At the DFT (PBEsol) level, Sc<sub>3</sub>TlB [R-3m] shows a density of states within about 0.4 eV of the Fermi energy of 0.993 states/eV per atom.